Computed values

Calculations on WSe3 (space group Pm-3m) with PW91 yield a mean density of states in a window of roughly ±0.2 eV centred on EF of 0.749 states/eV per atom.

Calculations on In3AlN2Sb2 (space group No. 35) (pressurized to 3 GPa) with r2SCAN yield a mean density of states in a window of roughly ±0.2 eV centred on EF of 0.237 states/eV per atom.

With revPBE+D3(BJ), we obtain for magnesium copper arsenide (Mg3Cu3As4) (space group No. 215) a mean density of states in a window of roughly ±0.2 eV centred on EF of 0.506 states/eV per atom.

With PBEsol, we obtain for rock-salt ZnTe (space group Fm-3m) a mean density of states in a window of roughly ±0.2 eV centred on EF of 0.490 states/eV per atom and a ⟨vF⟩ of 6.713 10⁵ m/s.

With PBE, we obtain for iron cobalt nickel boride (FeCo2NiB4) (space group No. 6) (remark: doubtful) a mean density of states in a window of roughly ±0.2 eV centred on EF of 0.238 states/eV per atom.

Calculations on titanium bismuth iron oxide (TiBiFe2O6) (space group No. 146) with LDA (remark: not the ground state) yield a mean density of states in a window of roughly ±0.2 eV centred on EF of 0.692 states/eV per atom, a DOS spin polarization near EF of -75.33 % and a largest single-site spin moment (m_max) of 3.744 Bohr magnetons.

Calculations on Hf5C3Si2 (space group No. 12) (pressurized to 3 GPa) with PBEsol yield a mean density of states in a window of roughly ±0.2 eV centred on EF of 0.253 states/eV per atom.

With LDA, we obtain for Si5C (space group No. 119) (-1% axial strain in the [001] direction) a mean density of states in a window of roughly ±0.2 eV centred on EF of 0.051 states/eV per atom.

Calculations on TaWGe2Si2 (space group No. 12) with PBE (remark: doubtful: the k-mesh, or the interpolation on it, may be too coarse) yield a mean density of states in a window of roughly ±0.2 eV centred on EF of 0.257 states/eV per atom.

With LDA, we obtain for cubic niobium(III) nitride a mean density of states in a window of roughly ±0.2 eV centred on EF of 0.477 states/eV per atom.

Calculations on ZrTe2 (space group P-3m1) with r²SCAN+rVV10 yield a mean density of states in a window of roughly ±0.2 eV centred on EF of 0.206 states/eV per atom and a ⟨vF⟩ of 3.992 10⁵ m/s.

With PBEsol, we obtain for WVO4 (space group Cmmm) a mean density of states in a window of roughly ±0.2 eV centred on EF of 0.485 states/eV per atom, a DOS spin polarization near EF of 53.59 % and a largest single-site spin moment (m_max) of 1.359 Bohr magnetons.

Calculations on niobium vanadium arsenide (Nb3V3As2) (space group No. 155) with PW91 (remark: doubtful) yield a mean density of states in a window of roughly ±0.2 eV centred on EF of 0.561 states/eV per atom.

Calculations on strontium iron zirconium oxide (SrFe2ZrO6) (space group No. 123) (pressurized to 3 GPa) with LDA yield a mean density of states in a window of roughly ±0.2 eV centred on EF of 0.557 states/eV per atom, a DOS spin polarization near EF of -58.30 % and a largest single-site spin moment (m_max) of 1.376 Bohr magnetons.

With PBE, we obtain for beta-NiZn (space group No. 221) a mean density of states in a window of roughly ±0.2 eV centred on EF of 0.604 states/eV per atom, a ⟨vF⟩ of 4.715 10⁵ m/s, an elastic stiffness coefficient c11 of 138.7 GPa, an elastic stiffness coefficient c12 of 150.8 GPa and an elastic stiffness coefficient c44 of 105.7 GPa.

Calculations on nickel mercury fluoride (NiHgF3) (space group No. 221) with PBE+U yield a mean density of states in a window of roughly ±0.2 eV centred on EF of 0.461 states/eV per atom, a DOS spin polarization near EF of 4.05 % and a largest single-site spin moment (m_max) of 1.871 Bohr magnetons.